{"formula": "AgSnBi", "sg": "R-3m", "xc": "vdW-DF-cx", "near-Fermi-level density of states (DOS, window half-width ≈ 0.4 eV) [states/eV per atom]": 0.290}
{"formula": "Nb2MoCo", "sg": "Fm-3m", "case": "(110)-oriented surface, film thickness 6.6 Å", "xc": "HISS", "near-Fermi-level density of states (DOS, window half-width ≈ 0.2 eV) [states/eV per atom]": 0.435, "DOS spin polarization near EF [%]": 0.07, "maximum site-projected spin moment [μ_B]": 1.957}
{"formula": "Y2Rh2Zn", "sg": "Immm", "xc": "DFT-HSE06", "formation energy per atom [eV per atom]": -0.94}
{"formula": "ordered Hg0.4Zn0.6Se0.4Te0.6", "sg": "R3m", "xc": "Stillinger-Weber (force field)", "lowest zone-center optical phonon frequency (negative if imaginary) [1/cm]": 28.21}
{"formula": "RuTlOCl4", "sg": "C2/m", "case": "sheet, 1 monolayer", "xc": "DFT-HSE06", "workfunction [eV]": 7.03}
{"formula": "Cu5P2", "sg": "Ibam", "case": "(110)-oriented surface, film thickness 10.2 Å", "xc": "r²SCAN+D3(BJ)-ATM", "surface formation energy [J/m2]": 1.23}
{"formula": "TiW", "sg": "I4/mmm", "xc": "DFT-r2SCAN", "lattice constant a [Å]": 4.500, "lattice parameter c [Å]": 12.80}
{"formula": "ordered Cs1.5Rb0.5CuAs", "sg": "Pm", "case": "Ba_{Rb} center, 1/4 substitution", "xc": "DFT-HSE06", "remark": "doubtful", "total magnetization of the cell [μ_B]": 0.500, "maximum site-projected spin moment [μ_B]": 0.020}
{"formula": "ordered Hf1.5Ti0.5MoC2N", "sg": "C2", "xc": "DFT-r2SCAN", "V/N [Å3/atom]": 11.2}
{"formula": "CaY2Cu", "sg": "P4/mmm", "case": "neutral Y interstitial, 32-atom cell", "xc": "DFT-r2SCAN", "greatest distance moved by any host atom [Å]": 2.555}
{"formula": "CaLaAl2Si2", "sg": "P-3m1", "case": "Na substituting for Ca, 1 in 4", "xc": "DFT-HSE06", "substitution energy [eV]": 1.53}
{"formula": "V6GeSb", "sg": "Pm-3", "case": "P_{Sb} center, 1/4 substitution", "xc": "MS-B86bl", "near-Fermi-level density of states (DOS, window half-width ≈ 0.4 eV) [states/eV per atom]": 1.032}